tetragonal HfRu2Sb [P4/mmm, No. 123]
functional: r²SCAN
computed electronic band gap: 0.00 eV

orthorhombic VNiTe2 [Cmce, No. 64]
functional: HSE06
computed electronic band gap: 0.27 eV

K2SrP4O12 [I-4]
functional: HSE06
computed electronic band gap: 7.64 eV

triclinic Li3Cr2P2O8F2 [P-1, No. 2]
functional: r²SCAN+U
computed electronic band gap: 1.19 eV

monoclinic SnCdNa2Se2S2 [C2, No. 5]
functional: HSE06
computed electronic band gap: 2.40 eV

rhombohedral USc3Tl3Se8 [R-3m, No. 166]
functional: HSE06
computed electronic band gap: 1.37 eV

Rb4CeU3Te8 [R-3m]
functional: HSE06
computed electronic band gap: 0.94 eV

LiPuSn2Se4 [P2/m]
functional: HSE06
computed electronic band gap: 1.16 eV